First-principles data

r2SCAN+rVV10 gives CaMnTe2 (space group P-3m1, #164) an electric field gradient Vzz at Ca of -0.76 ×10²¹ V/m², a η of the EFG at Ca of 0.01, a magnitude of e²qQ/h at the Ca site of 0.753 MHz, a max. NQR freq. (Ca) of 0.161 MHz, an electric field gradient Vzz at Mn of -0.31 ×10²¹ V/m² and a η of the EFG at Mn of 0.09.
r2SCAN gives Tm5Pt3 (space group P63/mcm) an average Tm Bader charge of 1.37 e and an average Pt Bader charge of -2.27 e.
r2SCAN+rVV10 shifted to the HSE06 gap gives C17H13CuN3O6 (space group C2, #5) a direct optical absorption onset E_onset at 1 μm⁻¹ of 3.90 eV, a calculated absorption threshold measured from the band-gap energy of 0.39 eV, a direct optical absorption onset E_onset at 10 μm⁻¹ of 5.17 eV, an absorption coefficient at 589 nm from direct transitions of 0.00 per μm and a theoretical maximum power conversion efficiency of a 0.5 μm thick solar cell from direct absorption of 0.2 %.
r2SCAN+rVV10 gives CH3NH3C4H5O6 (space group P1, #1) an effective mass of electrons at an angle of 6° to the crystallographic c axis of 5.4 mₑ and an electron eff. mass (9° off the (100) normal) of 7.2 mₑ.
r2SCAN predicts that Fe7SnN2 (space group P4/mmm, #123) has a CIELAB lightness of 80, a CIELAB a* (+ red, − green) of -3, a colour coordinate b* of 3 and a chroma C* of 4.
r2SCAN gives ZrSnSb (space group P4/nmm, #129) a CIELAB lightness of 75, a CIELAB a* (+ red, − green) of 0.00, a colour coordinate b* of -3 and a chroma C* of 3.
r2SCAN+U predicts that Ruddlesden-Popper Sr3Fe2O7 has a maximum ρλ over the transport axes of 393 ×10⁻¹⁶ Ω m² and a current spin polarization of 100 %.
r2SCAN gives K2Na(O2)4 (space group P-1, #2) an energy above hull (E_hull) of 0.0 meV atom⁻¹, a cohesive energy per atom of 3.07 eV atom⁻¹ and a density of 2.24 g/cm3.
r2SCAN shifted to the HSE06 gap gives Fr2KCmF6 (space group I4/m, #87) a refractive index in the long-wavelength limit of 1.52, an electronic dielectric constant of 2.32, a 589 nm refractive index of 1.53, a birefringence in the long-wavelength limit of 0.000, an optical birefringence at 589 nm of 0.000 and an Abbe number of 81.
r2SCAN gives SrAg8In3 (space group R3m, #160) an average Sr Bader charge of 1.37 e, an average Ag Bader charge of -0.24 e and an average In Bader charge of 0.18 e.
r2SCAN gives Zr2Fe3Co (space group P6_3/mmc, #194) a spectral width of the hyperbolic regime of 0.00 eV and an absorptive part ε2 of the interband dielectric function averaged from 800 to 2500 nm of 41.
r2SCAN gives YIr2Si (space group I4_1/amd, #141) a CIELAB lightness of 77, a CIELAB a* (+ red, − green) of 1, a colour coordinate b* of -1 and a chroma C* of 2.